DFT results

F⁻-induced Ta–N scission under aqueous conditions in the TaO(OH)$_2$-NHTaO(OH)$_2$ cluster model of an oxidized tantalum nitride surface, 3 further explicit waters, etchant at 1 mol/L, a path on which the metal first binds the new group; r2SCAN-D4/SMD//B3LYP-D4 (remark: this method missed its lab check; the metal has fewer neighbors than in many solids, so may react far more easily than its film; the metal may hold too few waters; ωB97M-V's barriers on metals are below measured ones; forms with a further bridge, which can be much lower, were left out); ΔG‡(25 °C, largest rise from reactants or any earlier minimum): 44.5 kJ mol⁻¹; per-bond log10 TST rate (rate in s⁻¹) for 1 M etchant at T = 25 °C: 5.0
cleavage by aqueous HF of the Zr–N bond in a ZrF$_3$-NHZr(OH)$_3$ cluster modeling the oxidized surface of zirconium nitride, 3 further explicit waters, etchant at 1 mol/L, a path on which the metal first binds the new group; PBE0-D3(BJ)/SMD//B3LYP-D4 (remark: this method missed its lab check; the metal has fewer neighbors than in many solids, so may react far more easily than its film; the metal may hold too few waters; ωB97M-V's barriers on metals are below measured ones; forms with a further bridge, which can be much lower, were left out); ΔG‡(25 °C, largest rise from reactants or any earlier minimum): 55.3 kJ mol⁻¹; per-bond log10 TST rate (rate in s⁻¹) for 1 M etchant at T = 25 °C: 3.1